Relaxed structures from a DFT study of P on Pt's site at the intrinsic stacking fault on (111) in Pt (Fm-3m)

They can include metastable forms and reference structures, such as a clean host or a free molecule. Learned potentials proposed many of the starting structures, and made any amorphous part.

A guest at one site (PPt131), relaxed in r2SCAN with the slip held:
132
Lattice="8.3613 -4.8274 0 0 9.6548 0 0 0 25.1164" pbc="T T T"
Pt 5.575 -3.217 2.231
Pt 1.395 -0.802 2.238
Pt 4.179 -0.803 2.238
Pt 6.965 -0.801 2.23
Pt 0.004 1.61 2.238
Pt 2.787 1.608 2.249
Pt 5.571 1.61 2.238
Pt 1.395 4.02 2.236
Pt 4.179 4.019 2.235
Pt 6.971 4.026 2.229
Pt 0 6.438 2.233
Pt 2.787 6.432 2.226
Pt 6.966 -4.018 4.509
Pt 5.573 -1.608 4.512
Pt 8.352 -1.601 4.5
Pt 1.391 0.809 4.527
Pt 4.183 0.807 4.525
Pt 6.97 0.81 4.511
Pt 2.786 3.212 4.53
Pt 5.585 3.225 4.498
Pt 1.392 5.629 4.508
Pt 4.181 5.626 4.505
Pt 0.002 8.049 4.514
Pt 2.787 8.026 4.495
Pt 8.359 -4.824 6.783
Pt 4.186 -2.402 6.78
Pt 6.99 -2.419 6.78
Pt 2.79 0.013 6.77
Pt 5.577 0.001 6.782
Pt 1.426 2.399 6.821
Pt 4.149 2.4 6.81
Pt 6.944 2.407 6.784
Pt 0.01 4.825 6.783
Pt 2.785 4.828 6.775
Pt 5.565 4.823 6.78
Pt 1.389 7.258 6.786
Pt 5.568 -3.183 9.041
Pt 6.959 -0.779 9.043
Pt 0.021 1.65 9.04
Pt 5.513 1.647 9.047
Pt 8.358 1.653 9.041
Pt 1.394 4.041 9.016
Pt 4.173 4.045 9.013
Pt 6.971 4.041 9.041
Pt 2.785 6.466 9.035
Pt 1.419 -0.719 9.051
Pt 4.161 -0.745 9.055
P 2.847 1.192 9.705
Pt 2.787 3.162 11.211
Pt 6.927 -3.989 11.336
Pt 7.01 0.842 11.339
Pt 0.012 3.247 11.331
Pt 5.56 3.247 11.337
Pt 1.403 5.638 11.329
Pt 4.156 5.631 11.332
Pt 5.604 -1.609 11.359
Pt 1.322 0.778 11.414
Pt 8.332 3.238 11.354
Pt 2.783 8.02 11.39
Pt 4.272 0.761 11.455
Pt 8.344 -3.203 13.696
Pt 4.172 -0.818 13.735
Pt 6.956 -0.798 13.684
Pt 2.785 1.624 13.7
Pt 5.596 1.629 13.713
Pt 1.394 4.016 13.652
Pt 4.179 4.017 13.658
Pt 6.979 4.031 13.684
Pt 0.009 6.431 13.68
Pt 2.786 6.419 13.689
Pt 5.566 6.43 13.682
Pt 1.4 8.841 13.723
Pt 6.972 -4.023 15.989
Pt 5.578 -1.613 15.999
Pt 1.394 0.806 15.995
Pt 4.178 0.807 16.001
Pt 6.965 0.803 15.993
Pt 0.002 3.224 15.982
Pt 2.787 3.225 15.971
Pt 5.573 3.227 15.988
Pt 8.358 3.213 15.995
Pt 1.391 5.627 15.979
Pt 4.183 5.63 15.981
Pt 2.785 8.036 16.01
Pt 1.397 2.415 18.249
Pt 2.788 4.829 18.246
Pt 4.183 -2.416 18.262
Pt 6.974 -2.413 18.255
Pt 0.002 -0.002 18.261
Pt 2.786 -0.002 18.266
Pt 5.572 -0.001 18.265
Pt 8.36 0 18.251
Pt 4.178 2.416 18.253
Pt 6.962 2.414 18.257
Pt 5.577 4.831 18.253
Pt 1.39 7.237 18.26
Pt 5.577 -3.218 20.524
Pt 4.181 -0.804 20.535
Pt 6.971 -0.806 20.526
Pt 0.004 1.608 20.527
Pt 2.787 1.609 20.529
Pt 5.571 1.608 20.53
Pt 8.358 1.608 20.524
Pt 1.396 4.023 20.52
Pt 4.179 4.024 20.522
Pt 6.965 4.022 20.526
Pt 2.787 6.438 20.525
Pt 1.392 8.85 20.533
Pt 6.969 -4.024 22.8
Pt 2.787 -1.61 22.805
Pt 5.577 -1.61 22.802
Pt 1.394 0.804 22.81
Pt 4.18 0.804 22.811
Pt 6.967 0.804 22.801
Pt 0.003 3.218 22.799
Pt 2.787 3.22 22.803
Pt 5.572 3.218 22.8
Pt 8.359 3.217 22.802
Pt 1.393 5.633 22.797
Pt 4.181 5.633 22.797
Pt 4.183 -2.412 25.074
Pt 6.971 -2.416 25.074
Pt 2.787 0 25.083
Pt 5.577 -0.002 25.081
Pt 1.395 2.414 25.079
Pt 4.179 2.414 25.079
Pt 6.965 2.412 25.075
Pt 0.003 4.827 25.072
Pt 2.787 4.831 25.076
Pt 5.572 4.828 25.072
Pt 8.358 4.826 25.081
Pt 1.391 7.242 25.074

A guest at one site (PPt131), relaxed in r2SCAN with the slip held:
132
Lattice="8.3613 -4.8274 0 0 9.6548 0 0 0 25.1164" pbc="T T T"
Pt 5.559 -3.209 2.218
Pt 1.39 -0.801 2.245
Pt 4.181 -0.798 2.229
Pt 6.969 -0.81 2.225
Pt 0.002 1.605 2.245
Pt 2.798 1.615 2.226
Pt 5.578 1.608 2.241
Pt 1.4 4.02 2.229
Pt 4.182 4.027 2.241
Pt 6.965 4.021 2.248
Pt 0 6.418 2.218
Pt 2.783 6.441 2.226
Pt 6.983 -4.024 4.509
Pt 2.787 -1.607 4.498
Pt 5.579 -1.597 4.504
Pt 1.356 0.783 4.545
Pt 4.162 0.806 4.515
Pt 6.97 0.823 4.512
Pt 0.002 3.217 4.497
Pt 2.779 3.203 4.515
Pt 5.578 3.22 4.525
Pt 1.407 5.63 4.504
Pt 4.199 5.625 4.512
Pt 0.006 8.058 4.509
Pt 6.978 -2.382 6.745
Pt 2.773 0.012 6.749
Pt 1.397 2.397 6.749
Pt 1.426 7.235 6.746
Pt 4.191 -2.401 6.766
Pt 5.594 0.046 6.781
Pt 4.21 2.431 6.797
Pt 7.052 2.479 6.802
Pt 0.016 4.831 6.766
Pt 2.837 4.823 6.782
Pt 5.673 4.867 6.802
P 8.022 4.629 7.376
Pt 8.346 -3.238 8.959
Pt 4.181 -0.77 9.024
Pt 6.995 -0.803 9.041
Pt 2.795 1.614 9.023
Pt 1.424 4.006 9.024
Pt 2.802 6.46 9.042
Pt 1.368 8.848 8.961
Pt 5.563 -3.17 9.062
Pt 5.589 1.598 9.076
Pt 4.178 4.041 9.076
Pt 0.036 6.402 9.063
Pt 6.889 3.977 9.227
Pt 2.808 -1.608 11.33
Pt 5.59 -1.588 11.349
Pt 1.381 0.798 11.308
Pt 0.011 3.235 11.329
Pt 1.42 5.635 11.35
Pt 6.971 -4.001 11.381
Pt 4.159 0.79 11.357
Pt 6.976 0.819 11.368
Pt 2.763 3.207 11.357
Pt 5.508 3.18 11.439
Pt 4.198 5.633 11.368
Pt 0.02 8.038 11.382
Pt 1.399 -0.795 13.672
Pt 4.185 -0.812 13.685
Pt 6.97 -0.815 13.685
Pt 0.011 1.61 13.672
Pt 2.794 1.613 13.68
Pt 5.577 1.593 13.719
Pt 8.356 1.611 13.692
Pt 1.389 4.03 13.685
Pt 4.168 4.033 13.72
Pt 6.968 4.024 13.704
Pt 2.778 6.444 13.687
Pt 5.572 6.431 13.692
Pt 6.967 -4.019 15.987
Pt 2.783 -1.605 15.982
Pt 5.572 -1.605 15.986
Pt 1.392 0.804 15.976
Pt 4.177 0.805 15.993
Pt 6.974 0.798 15.995
Pt 0.002 3.213 15.981
Pt 2.786 3.215 15.993
Pt 5.576 3.219 16.003
Pt 1.396 5.628 15.986
Pt 4.179 5.64 15.995
Pt 0.003 8.043 15.987
Pt 6.968 -2.413 18.25
Pt 1.391 2.41 18.25
Pt 4.181 -2.41 18.251
Pt 2.782 0 18.25
Pt 5.574 0.003 18.254
Pt 4.18 2.414 18.26
Pt 6.97 2.414 18.26
Pt 0.003 4.826 18.25
Pt 2.789 4.826 18.254
Pt 5.576 4.828 18.26
Pt 8.359 4.826 18.25
Pt 1.394 7.241 18.251
Pt 5.574 -3.216 20.523
Pt 8.36 -3.219 20.525
Pt 4.18 -0.803 20.52
Pt 6.969 -0.804 20.519
Pt 2.785 1.608 20.524
Pt 5.574 1.61 20.528
Pt 1.394 4.022 20.52
Pt 4.181 4.022 20.528
Pt 6.968 4.022 20.533
Pt 0.002 6.435 20.523
Pt 2.789 6.437 20.52
Pt 1.393 8.849 20.525
Pt 6.968 -4.023 22.801
Pt 2.79 -1.61 22.799
Pt 5.577 -1.607 22.794
Pt 1.391 0.803 22.8
Pt 4.178 0.803 22.799
Pt 6.967 0.807 22.797
Pt 0.001 3.221 22.798
Pt 2.785 3.217 22.799
Pt 5.571 3.216 22.808
Pt 1.397 5.633 22.794
Pt 4.183 5.631 22.797
Pt 0 8.045 22.802
Pt 4.178 -2.41 25.065
Pt 6.969 -2.417 25.071
Pt 2.783 0.001 25.076
Pt 5.575 0.001 25.071
Pt 1.392 2.41 25.075
Pt 4.184 2.416 25.076
Pt 6.969 2.415 25.078
Pt 0.002 4.823 25.064
Pt 2.789 4.828 25.071
Pt 5.576 4.827 25.078
Pt 8.36 4.827 25.084
Pt 1.391 7.244 25.071

A guest at one site (PPt131), relaxed in r2SCAN with the slip held:
132
Lattice="8.3613 -4.8274 0 0 9.6548 0 0 0 25.1164" pbc="T T T"
Pt 5.579 -3.179 2.239
Pt 6.957 -0.778 2.237
Pt 1.415 -0.745 2.23
Pt 4.16 -0.745 2.23
Pt 8.356 1.648 2.239
Pt 0.043 1.652 2.226
Pt 5.531 1.652 2.226
Pt 1.392 4.043 2.196
Pt 4.182 4.043 2.196
Pt 6.979 4.049 2.237
Pt 2.787 6.454 2.22
P 2.787 1.215 2.767
Pt 2.787 3.168 4.373
Pt 6.965 -3.986 4.514
Pt 5.576 -1.597 4.53
Pt 8.357 -1.577 4.501
Pt 6.97 0.841 4.514
Pt 8.359 3.23 4.53
Pt 5.579 3.25 4.501
Pt 1.395 5.615 4.494
Pt 4.179 5.615 4.494
Pt 2.787 8.002 4.538
Pt 1.36 0.788 4.559
Pt 4.214 0.788 4.559
Pt 6.981 -2.4 6.802
Pt 2.787 -0.02 6.817
Pt 5.589 -0.002 6.821
Pt 1.401 2.421 6.774
Pt 4.173 2.421 6.774
Pt 6.954 2.427 6.802
Pt -0.001 4.838 6.788
Pt 2.787 4.814 6.751
Pt 5.575 4.838 6.788
Pt 8.346 4.826 6.821
Pt 1.387 7.228 6.794
Pt 4.187 7.228 6.794
Pt 1.403 4.028 9.043
Pt 4.171 4.028 9.043
Pt 5.581 -3.214 9.061
Pt 4.189 -0.809 9.071
Pt 6.99 -0.807 9.083
Pt 0.007 1.606 9.066
Pt 2.787 1.607 9.055
Pt 5.567 1.606 9.066
Pt 8.355 1.613 9.061
Pt 6.945 4.02 9.083
Pt 2.787 6.443 9.053
Pt 1.385 8.846 9.071
Pt 2.787 3.22 11.35
Pt 1.396 5.635 11.35
Pt 4.179 5.635 11.35
Pt 2.787 -1.605 11.361
Pt 5.578 -1.61 11.366
Pt 1.393 0.804 11.365
Pt 4.181 0.804 11.365
Pt 6.97 0.803 11.365
Pt 0.008 3.216 11.365
Pt 5.567 3.216 11.365
Pt 8.357 3.218 11.366
Pt 6.965 5.63 11.365
Pt 1.396 -0.804 13.691
Pt 4.178 -0.804 13.691
Pt 6.964 -0.803 13.692
Pt 0 1.611 13.693
Pt 2.787 1.611 13.689
Pt 5.575 1.611 13.693
Pt 1.392 4.022 13.684
Pt 4.182 4.022 13.684
Pt 6.971 4.024 13.692
Pt 0.002 6.436 13.687
Pt 2.787 6.433 13.682
Pt 5.572 6.436 13.687
Pt 6.969 -4.021 15.986
Pt 5.574 -1.609 15.986
Pt 1.394 0.804 15.992
Pt 4.18 0.804 15.992
Pt 6.967 0.806 15.986
Pt 0.001 3.22 15.986
Pt 2.787 3.218 15.987
Pt 5.573 3.22 15.986
Pt 1.394 5.631 15.981
Pt 4.18 5.631 15.981
Pt 0 8.046 15.986
Pt 2.787 8.043 15.984
Pt 4.182 -2.412 18.247
Pt 0.002 4.828 18.248
Pt 2.787 4.83 18.25
Pt 5.572 4.828 18.248
Pt 1.392 7.243 18.247
Pt 6.97 -2.415 18.251
Pt 2.787 -0.001 18.254
Pt 5.578 -0.001 18.255
Pt 1.395 2.413 18.253
Pt 4.179 2.413 18.253
Pt 6.965 2.413 18.251
Pt 8.358 4.826 18.255
Pt 5.574 -3.217 20.52
Pt 1.395 -0.803 20.523
Pt 4.18 -0.803 20.523
Pt 6.965 -0.801 20.519
Pt 0.003 1.61 20.525
Pt 2.787 1.608 20.531
Pt 5.571 1.61 20.525
Pt 1.395 4.019 20.522
Pt 4.179 4.019 20.522
Pt 6.971 4.026 20.519
Pt 0 6.438 20.52
Pt 2.787 6.431 20.512
Pt 6.965 -4.016 22.8
Pt 5.572 -1.607 22.801
Pt 8.35 -1.601 22.787
Pt 1.391 0.807 22.808
Pt 4.183 0.807 22.808
Pt 6.97 0.811 22.8
Pt 2.787 3.212 22.812
Pt 5.585 3.226 22.787
Pt 1.393 5.627 22.794
Pt 4.182 5.627 22.794
Pt 0.002 8.048 22.801
Pt 2.787 8.026 22.781
Pt 8.36 -4.824 25.074
Pt 4.187 -2.406 25.075
Pt 6.986 -2.418 25.079
Pt 2.787 0.01 25.055
Pt 5.576 0.003 25.074
Pt 1.419 2.403 25.097
Pt 4.155 2.403 25.097
Pt 6.95 2.41 25.079
Pt 0.006 4.826 25.076
Pt 2.787 4.825 25.065
Pt 5.568 4.826 25.076
Pt 1.388 7.249 25.075

A guest at one site (PPt131), relaxed in r2SCAN with the slip held:
132
Lattice="8.3613 -4.8274 0 0 9.6548 0 0 0 25.1164" pbc="T T T"
P 0.324 9.455 0.512
Pt 0.013 1.585 2.138
Pt 6.992 4.023 2.145
Pt 5.565 -3.212 2.213
Pt 6.94 -0.825 2.214
Pt 5.564 1.631 2.23
Pt 8.329 1.575 2.248
Pt 2.8 1.655 2.247
Pt 1.37 4.02 2.229
Pt 4.184 4.058 2.214
Pt 4.181 -0.787 2.262
Pt 2.773 6.428 2.264
Pt 1.458 -0.842 2.379
Pt 6.984 -4.032 4.476
Pt 5.575 -1.621 4.526
Pt 8.352 -1.616 4.493
Pt 1.401 0.824 4.538
Pt 4.175 0.82 4.529
Pt 6.945 0.789 4.513
Pt 2.789 3.245 4.512
Pt 5.574 3.23 4.495
Pt 8.348 3.202 4.54
Pt 1.378 5.629 4.529
Pt 4.192 5.637 4.526
Pt 2.817 -1.626 4.593
Pt 4.207 -2.429 6.838
Pt 6.98 -2.42 6.779
Pt 0.004 -0.002 6.789
Pt 2.789 0.001 6.817
Pt 5.566 -0.004 6.796
Pt 8.349 0.009 6.793
Pt 1.389 2.428 6.785
Pt 4.166 2.419 6.793
Pt 6.953 2.41 6.785
Pt 2.786 4.837 6.796
Pt 5.586 4.82 6.78
Pt 1.394 7.239 6.818
Pt 5.59 -3.227 9.069
Pt 1.394 -0.805 9.074
Pt 4.182 -0.806 9.076
Pt 6.965 -0.808 9.056
Pt 0.005 1.609 9.054
Pt 2.782 1.615 9.063
Pt 5.567 1.61 9.056
Pt 8.353 1.611 9.064
Pt 1.389 4.029 9.056
Pt 4.182 4.027 9.056
Pt 6.97 4.019 9.054
Pt 2.789 6.436 9.076
Pt 6.969 -4.024 11.357
Pt 2.789 -1.61 11.374
Pt 5.576 -1.609 11.363
Pt 1.393 0.805 11.362
Pt 4.179 0.803 11.361
Pt 6.966 0.804 11.354
Pt 0.001 3.22 11.354
Pt 2.787 3.22 11.354
Pt 5.572 3.216 11.354
Pt 8.36 3.218 11.362
Pt 1.394 5.633 11.361
Pt 4.181 5.63 11.363
Pt 5.573 -3.218 13.688
Pt 1.393 -0.804 13.697
Pt 4.181 -0.803 13.693
Pt 6.969 -0.805 13.685
Pt 0 1.609 13.688
Pt 2.788 1.61 13.685
Pt 5.576 1.61 13.684
Pt 1.394 4.021 13.684
Pt 4.181 4.022 13.685
Pt 6.968 4.023 13.688
Pt 0 6.435 13.685
Pt 2.786 6.436 13.693
Pt 6.969 -4.024 15.986
Pt 2.79 -1.611 15.992
Pt 5.576 -1.611 15.985
Pt 8.36 -1.608 15.984
Pt 1.394 0.805 15.987
Pt 4.179 0.805 15.983
Pt 6.965 0.806 15.98
Pt 2.785 3.22 15.98
Pt 5.573 3.219 15.984
Pt 1.393 5.633 15.983
Pt 4.183 5.631 15.986
Pt 0 8.045 15.987
Pt 5.573 0 18.248
Pt 8.359 -0.005 18.241
Pt 1.392 2.41 18.247
Pt 4.184 2.418 18.241
Pt 6.97 2.417 18.248
Pt 2.786 4.828 18.248
Pt 4.177 -2.411 18.251
Pt 6.969 -2.418 18.252
Pt 0.001 -0.001 18.26
Pt 2.786 0 18.254
Pt 5.578 4.828 18.252
Pt 1.393 7.242 18.254
Pt 5.564 -3.212 20.513
Pt 8.359 -3.223 20.532
Pt 1.396 -0.806 20.534
Pt 4.18 -0.801 20.529
Pt 6.963 -0.807 20.519
Pt 2.801 1.618 20.506
Pt 5.577 1.613 20.516
Pt 1.392 4.018 20.516
Pt 4.18 4.029 20.519
Pt 6.97 4.027 20.533
Pt -0.001 6.42 20.507
Pt 2.784 6.435 20.529
Pt 7.002 -4.042 22.831
Pt 2.784 -1.608 22.811
Pt 5.582 -1.624 22.802
Pt 8.36 -1.61 22.787
Pt 1.378 0.804 22.797
Pt 4.164 0.797 22.802
Pt 6.957 0.803 22.795
Pt 2.783 3.229 22.794
Pt 5.575 3.22 22.788
Pt 8.355 3.232 22.797
Pt 1.392 5.65 22.801
Pt 4.198 5.632 22.802
Pt 6.961 -2.427 25.041
Pt 1.385 2.446 25.039
Pt 6.938 2.409 25.041
Pt 5.585 4.842 25.042
Pt 4.151 -2.396 25.089
Pt 2.691 0.04 25.09
Pt 5.527 -0.005 25.078
Pt 8.348 0.002 25.062
Pt 4.173 2.425 25.062
Pt 2.77 4.872 25.077
Pt 1.314 7.301 25.091
